Calculated properties

Task: estimate the r2SCAN+U result for the (0 0 1) surface of monoclinic Ca2CrNbO6 (space group P21/c).
Answer: surface energy per unit area 1.42 J/m^2

Task: estimate the r²SCAN result for the (1 1 1) surface of cubic Cu2HfGa (space group Fm-3m).
Answer: surface energy per unit area 1.79 J/m^2

Task: estimate the r²SCAN result for the (111) surface of SrNbO3 (space group Pnma).
Answer: surface energy per unit area 1.50 J/m^2

Q: What does r2SCAN+rVV10 give for the (1 0 0) surface of monoclinic RuAsTe (space group P21/c)?
A: The surface energy per unit area is 1.11 J/m^2.

Task: estimate the r²SCAN result for the (1 1 1) surface of orthorhombic BaZn2Si2O7 (space group Cmcm).
Answer: surface energy per unit area 0.81 J/m^2

Q: What does r²SCAN give for the (1 1 0) surface of Cr3Si-type V3Pt?
A: The surface energy per unit area is 2.79 J/m^2.

Q: What does r²SCAN give for the (0 1 0) surface of orthorhombic CaLaZn10 (space group Pmmm)?
A: The surface energy per unit area is 1.17 J/m^2.

Task: estimate the r²SCAN result for the (1 1 -1) surface of double perovskite Sr2TbRuO6.
Answer: surface energy per unit area 1.19 J/m^2

Task: estimate the r2SCAN+U result for the (31-42) surface of rhombohedral CaNi3(CO3)4 (space group R32).
Answer: surface energy per unit area 0.85 J/m^2

Task: estimate the r²SCAN result for the (110) surface of La2ZnSb4 (space group P-4m2).
Answer: surface energy per unit area 0.67 J/m^2

Q: What does r2SCAN+rVV10 give for the (0 1 5) surface of orthorhombic ZrNb2H6 (space group Immm)?
A: The surface energy per unit area is 1.69 J/m^2.

Q: What does r²SCAN give for the (0001) surface of trigonal Mn2Co3Si (space group P-3m1)?
A: The surface energy per unit area is 2.67 J/m^2.

Task: estimate the GGA-PBEsol result for the (0 4 1) surface of orthorhombic RuSn4 (space group Ccce).
Answer: surface energy per unit area 0.82 J/m^2

Task: estimate the r²SCAN result for the (116) surface of LaCo2Ge2 (space group I4/mmm).
Answer: surface energy per unit area 1.26 J/m^2

Q: What does r²SCAN give for the (1 1 0) surface of byströmite (magnesium antimonate)?
A: The surface energy per unit area is 1.40 J/m^2.

Task: estimate the r²SCAN result for the (0 0 1) surface of triclinic TiTaSbO6 (space group P-1) (remark: may be polar).
Answer: surface energy per unit area 1.57 J/m^2